PBEsol run on (11-20) Ta2AlC surface (R3m), 9.2 Å film finished: N(E) within ~0.2 eV of E_F = 0.513 states/eV per atom
r2SCAN run on MgTaN2 (I41/amd) finished: a = 4.287 Å, c-axis lattice parameter = 8.846 Å
MACE-MPA-0 (machine-learned potential) run on Ca3Pt2Au (Cmmm) finished: average volume per atom = 22.1 Å3/atom
r²SCAN+D3(BJ) run on As8Se3 (R-3m), S substituting for Se (6-fold site), 1 in 12 finished: substitutional energy = -0.12 eV